* gaseous AsCl2(NHMe), name: dichloro(methylamino)arsine: ωB97X-D3(BJ) Hirshfeld partial charge on arsenic 0.36 e, Hirshfeld q_min(Cl) -0.17 e, maximum Hirshfeld atomic charge q_max(Cl) -0.14 e, Hirshfeld charge on the methylamido ligand -0.05 e
* dangling bond of N3≡Ga• type near the SiO2 interface with both polar faces of Al0.25Ga0.75N, 0.6 Å into the Al0.25Ga0.75N from interface 1, the metal face, (0001), of Al0.25Ga0.75N against SiO2, total charge 0, reaction: Ga• + HF → Ga-F + H: DFT (r2SCAN) (remark: one path at one site in one model; the released atom ends up bonded, not free; an end point may not be fully relaxed; the path dips below its end; not checked against measurements) final-state energy relative to the isolated neutral dangling bond and gas-phase HF -1.71 eV
* PSG with a 1:8 P:Si atomic ratio (modeled as Si32P4O74), reaction Si-O + H2O → Si-OH + H-O of one molecule with one Si-O bond, one bond chosen as representative, 1.6 Å long, coordination 4 O at the attacked Si and 2 Si at the leaving O, angle at that O 161°: rev-vdW-DF2 on r²SCAN+rVV10 geometries (remark: not checked against measurements; the glass is a bond-switching model) encounter complex energy relative to the infinitely separated molecule and glass -0.31 eV
* a-InGaZnO4 obtained at a quenching rate of 270 K ps⁻¹, Zn atom (bonded to 5 O; to 4 O without the defect; 2.71 Å from the defect) at interstitial H (charge +1; as a hydroxyl; nearest metals Zn at 2.6 Å, Ga at 2.7 Å, In at 2.7 Å, Zn at 2.7 Å and Zn at 2.8 Å): LAK on r²SCAN geometries (remark: such values missed their lab check; a learned potential made the glass) ⁶⁷Zn quadrupole coupling C_Q (eQV_zz/h) 23.0 MHz
* α-Al2O3 in R-3c, As on O's site, charge 0, spin 1/2, about C2 symmetry, nucleus: O with 4 Al at 1.88 to 1.98 Å, 2.77 Å from the atom with the most spin, mean of 2 alike: r²SCAN on HSE06 geometries (remark: in a test radical the isotropic part was over 25% off the all-electron value) isotropic ¹⁷O hyperfine constant A_iso -55.5 MHz, ¹⁷O axial hyperfine parameter b with A∥ = a + 2b -9.69 MHz
* aqueous-phase scission of the gallium–phosphorus bond in Ga(OH)2(H2O)-PH2 (a molecular model for GaP) by H3PO4, 3 added explicit waters, c(etchant) = 1 mol/L, via initial addition of the new group to the metal: ωB97M-V/SMD//B3LYP-D4 (remark: this method missed its lab check; the metal has fewer neighbors than in many solids, so may react far more easily than its film; the metal may hold too few waters; ωB97M-V's barriers on metals are below measured ones) ΔG‡ at 25 °C (maximum rise in G from the reactants or any prior minimum) 74.9 kJ mol⁻¹, log10(k_Eyring/s⁻¹) per bond at 25 °C with 1 mol/L etchant -0.3
* WS2 (2H polytype, P63/mmc) containing 5.7×10²⁰ P atoms per cm³ on 1.56% of its S lattice sites, charge-neutral periodic doped supercell of the layered bulk, at the pristine r2SCAN+rVV10 lattice parameters: r²SCAN on r²SCAN+rVV10 geometries (remark: not checked against measurements) spin-orbit-induced change in the band-filling energy E_v − E_F of the undoped host at equivalent rigid-band hole doping -0.001 eV
* V_O near the SiO2/Si(001) interface, 1.3 Å into the amorphous SiO2 from interface 1, total charge +1, reaction: Si-H-Si → Si-Si + H on a nearby anion: hybrid DFT (HSE06) (remark: one path at one site in one model; not checked against measurements) barrier for the forward reaction 2.27 eV
* AlN in the NaCl (B1) structure containing 66.7% gallium on the metal sites, zero pressure, one Ga32Al16N48 SQS: DFT (LDA) (remark: the same calculation in r2SCAN+rVV10 missed its lab check) relative energy with respect to the wurtzite phase 688.7 meV per formula unit
* Gd,Ce-codoped m-HfO2 (P21/c), 12.5% Gd and 6.25% Ce per cation site, compensating V_O on 3.12% of O sites, zero pressure, one Hf26Gd4Ce2O62 SQS: DFT (r2SCAN) (remark: not checked against measurements; the polar phase is strongly distorted) relative energy (polar Pca2_1 phase = 0) -5.2 meV per formula unit
* the aqueous cleavage of the Si-O bond of Si(CH3)3-OSi(OH)3 (a cluster model of a silylated oxide or low-k film) by H3PO4, 3 further explicit waters, etchant at 1 mol/L, direct path with no adduct: ωB97M-V/SMD//B3LYP-D4 (remark: this method missed its lab check) complexation free energy at 25 °C (reactant complex minus separated reactants) 15.8 kJ mol⁻¹, Gibbs energy of the transition state relative to the separated reactants (Si-O forms, Si-O breaks and H transfer, 25 °C) 102.8 kJ/mol, G(product complex) − G(separated reactants) at 25 °C 14.8 kJ mol⁻¹
* bare Ru(0001) versus AlN(0001), with NH2 on three in four of the top Al atoms and NH3 on the rest, initial uptake of bis(ethylcyclopentadienyl)ruthenium after the inhibitor acetic acid (100 Pa; a layer with a one-molecule gap in each cell wherever it stays), precursor at 10 Pa: transition-state theory on rev-vdW-DF2//r²SCAN+rVV10 (no better than guessing on published processes) (remark: this method missed its lab check on sticking probabilities; first steps on ideal surfaces, not a film's selectivity; this approach missed its lab check on selectivity; uptake on AlN may be too low; uptake on Ru(0001) is rough) log10 of the uptake rate ratio of Ru(0001) to AlN at 150 °C 25.1, log10 of the uptake rate ratio of Ru(0001) to AlN at 250 °C 20.1, log10 of the uptake rate ratio of Ru(0001) to AlN at 350 °C 16.7
* the gas-phase reaction SiCl3(NHEt) → SiCl3 + NHEt: a collision-limit estimate on ωB97M(2)//PBE0-D3(BJ) (remark: not checked against measurements) log10 of an upper bound on the high-pressure rate constant in s⁻¹ at 200 °C -29.7, log10 of an upper bound on the high-pressure rate constant in s⁻¹ at 300 °C -21.1, log10 of an upper bound on the high-pressure rate constant in s⁻¹ at 400 °C -15.1
* nitrogen substituting for oxygen in amorphous indium gallium zinc oxide (In:Ga:Zn = 3:1:1), O site, d(O–Ga) = 1.85, 1.95 Å and d(O–In) = 2.16 Å in the pristine structure, E_F = E_CBM, chemical potentials from ½N2 and ½O2: HISS (remark: a learned potential made the glass; not checked against measurements, and a related check on crystals missed; one site in one model) E_f (q = +1) 4.85 eV, E_f (q = -1) 4.38 eV
* amorphous oxide of In and Zn in the atomic ratio 1:3, O atom (of a hydroxyl; neighbours Zn at 1.98 Å (which has 4 O), Zn at 2.05 Å (4 O), Zn at 2.21 Å (4 O); H at 0.969 Å; 0.97 Å from the defect) at interstitial H (charge +1; as a hydroxyl; nearest metals Zn at 2.4 Å, Zn at 2.4 Å, Zn at 2.5 Å, Zn at 2.9 Å and Zn at 2.9 Å), broadened by 1 eV, energy scale aligned to the experimental peak of ZnO: r²SCAN with half a core hole (remark: such values missed their lab check; a learned potential made the glass) oxygen K-edge XAS onset (0.25 Mb cross-section threshold) 533.83 eV, centroid energy of the O K-edge absorption spectrum between 528 and 548 eV 539.91 eV, O K-edge XAS peak position (1st of 2 peaks) 536.5 eV, O K-edge photoabsorption peak location (no. 2 of 2) 540.2 eV
* clean Pt(111), C atom (in C9H9O3Ru; bonded to O and Ru, and to Pt of the surface; one of 2 alike) of the adsorbed product of the step Ru(dmbd)(CO)3 → C9H9O3Ru* + H* (Ru(dmbd)(CO)3 dissociates at a C-H bond of one of the diene's methyls; dmbd = 2,3-dimethylbutadiene), adsorbed at a surface density of 0.94 × 10¹⁴ per cm²: r²SCAN ΔSCF on r²SCAN+rVV10 geometries (remark: its lab check passed, but had no case like this; the program warned about the relaxation's electronic state; the product may have lower forms) C 1s binding energy (referenced to the Fermi level, calibrated to one measured line) 285.77 eV
* antipolar orthorhombic (Pbca) ZrO2 with Ce on 6.25% of the cation sites, with the dopants filling adjacent cation planes in turn, normal to the polar phase's c axis, Zr30Ce2O64 supercell, zero stress: r²SCAN+rVV10 ECN(Ce) 6.8, mean interatomic distance from Ce to its bonded neighbors 2.263 angstrom, ECN(Zr) 6.8, mean interatomic distance from Zr to its bonded neighbors 2.152 angstrom, ECN(O) 3.4, mean interatomic distance from O to its bonded neighbors 2.155 angstrom
* polar Pca2₁ phase of ZrO2 with 6.25 cat.% Sr and compensating vacancies on 3.12% of O sites, (001)-oriented film, ε = 0% (biaxial), one Zr30Sr2O62 special quasirandom structure, monodomain, x1 along the long cell axis, x3 along P referenced to fluorite: DFT (r2SCAN) (remark: not checked against measurements) piezoelectric modulus d33,f of a laterally clamped film along the surface normal -4.10 pm/V
* BuPO3H2 adsorbed on bare α-MoO3(010), coverage 0.77 per nm², intact: ωB97M-V//r²SCAN+rVV10 (remark: not checked against measurements) E_slab+ads − E_slab − E_ads,free -0.85 eV
* slab model of the monoclinic HfO2 (010) surface (P21/c, free-standing, 6 cation layers), NH3 adsorbed on both faces, 1 per 26 Å² on each: one-shot HSE06 on r²SCAN+rVV10 orbitals and geometries (remark: not checked against measurements) surface energy (mean of both faces, relative to the crystal and free NH3 at 0 K) 1.03 J m-2, relative energy (references: bulk monoclinic P21/c and free NH3, 0 K) 282.2 meV per cation, average adsorption energy E_ads per NH3 molecule, referenced to the clean slab (negative if favourable) -0.663 eV
* clean Ru(0001), methoxo(methyl)bis(methylcyclopentadienyl)hafnium adsorbed on a full inhibitor layer of aniline (bound by aniline → C6H6N* + ½ H2; 1.9 per nm²), 1.57 nm² slab cell, gas phase at 10 Pa: transition-state theory on r²SCAN+rVV10 (remark: not checked against measurements; with estimated vibrations) log10 θ_eq of the intact molecule at 250 °C, neglecting reactions -5.1
* In-Ga-Zn oxide (amorphous, 1:3:2 metal atomic ratio), Zn atom (bonded to 4 O at 1.95 to 2.08 Å), quenched structure 3, no defects: DFT (r2SCAN) (remark: such values missed their lab check; a learned potential made the glass) ⁶⁷Zn quadrupole coupling C_Q (eQV_zz/h) 8.5 MHz, EFG asymmetry parameter η 0.46
* SiHCl3 adsorbed on CsCl-type RuSi(110) with Ru/Si termination: detailed balance with unit sticking on optB88-vdW//rev-vdW-DF2 (remark: the same calculation in rev-vdW-DF2 missed its lab check on binding energies; some starts fell apart, so it may be short-lived) common logarithm of the desorption rate coefficient k_des in s⁻¹ at 200 °C 12.1, common logarithm of the desorption rate coefficient k_des in s⁻¹ at 300 °C 12.6, common logarithm of the desorption rate coefficient k_des in s⁻¹ at 400 °C 13.0
* the aqueous cleavage of the Si-Sn bond of SiH2(OH)-SnH3 (a cluster model of SiGeSn) by OH⁻, 3 further explicit waters, etchant at 1 mol/L, associative path: ωB97M-V/C-PCM//B3LYP-D4 (remark: this method missed its lab check) complexation free energy at 25 °C (reactant complex minus separated reactants) -19.0 kJ mol⁻¹, activation free energy ΔG‡ from the isolated reactants to TS1 at 25 °C (H transfer with formation of the Si-O bond) 30.0 kJ mol⁻¹, G(first intermediate, adduct) − G(separated reactants) at 25 °C -0.1 kJ mol⁻¹, G(TS2) − G(separated reactants) for the Si–Sn bond-breaking step at 25 °C 10.7 kJ mol⁻¹, relative free energy of the bond-cleaved second intermediate bearing a new group on its center (25 °C, sum of isolated reactants set to zero) -78.1 kJ mol⁻¹, Gibbs energy ΔG of transition state 3 (hydrogen transfer step) with respect to infinitely separated reactants at 25 °C -37.9 kJ mol⁻¹